As measured, Nb3Sn (Pm-3n) has a density of 8.92 g/cm³. We ran r²SCAN on A15 Nb3Sn (Pm-3n) and found that its volumetric mass density is 8.85 g cm⁻³.
When Ba2Fe11Ge2O22 (P-3m1, No. 164) is calculated with r2SCAN+U, the volumetric mass density is 5.41 g cm⁻³.
We ran r²SCAN on Sc2Rh (I4/mcm, No. 140) and found that its volumetric mass density is 5.34 g cm⁻³.
We ran r²SCAN on Ni4Pd4Pt (I4/mmm, No. 139) and found that its volumetric mass density is 11.9 g cm⁻³.
When La2MgSiO6 (R-3) is calculated with r²SCAN, the volumetric mass density is 6.40 g cm⁻³.
Experiment gives FeMoO4 (β (MnMoO4 type, monoclinic), C2/m) a density of 4.368 g/cm³ (X-ray density). When FeMoO4 (P2/c, No. 13) is calculated with r2SCAN+U, the volumetric mass density is 5.36 g cm⁻³.
We ran r²SCAN on Sc2IrPt3Sn4 (P-4m2, No. 115) and found that its volumetric mass density is 10.8 g cm⁻³.
We ran r²SCAN on NaSc(HPO4)2 (Cc, No. 9) and found that its volumetric mass density is 2.66 g cm⁻³.
When BaAg2SiSe3S (Cm, No. 8) is calculated with r2SCAN+rVV10, the volumetric mass density is 5.41 g cm⁻³.
When CoPd5 (Cmmm, No. 65) is calculated with r²SCAN, the volumetric mass density is 11.3 g cm⁻³.
We ran r2SCAN+rVV10 on AgMnP2S6 (C2, No. 5) (remark: elastically unstable) and found that its volumetric mass density is 3.36 g cm⁻³.
When Ho5Pt3 (P6_3/mcm, No. 193) is calculated with r²SCAN, the volumetric mass density is 12.7 g cm⁻³.
As measured, BiNbO4 (phase not stated) has a density of 7.297 g/cm³ (from XRD lattice parameters). When BiNbO4 (Cmc2_1, No. 36) is calculated with r²SCAN, the volumetric mass density is 7.28 g cm⁻³.
We ran r2SCAN+rVV10 on C12H12ClCuN4O4S4 (P-1, No. 2) and found that its volumetric mass density is 1.88 g cm⁻³.
Experimentally, KEuSiS4 (monoclinic) has a density of 3.345 g/cm³ (170 K, calculated from X-ray cell, X-ray diffraction). We ran r²SCAN on KEuSiS4 (P21/m) (remark: elastically unstable) and found that its volumetric mass density is 3.26 g cm⁻³.
When AgIn5 (P4/mmm, No. 123) is calculated with r²SCAN, the volumetric mass density is 7.77 g cm⁻³.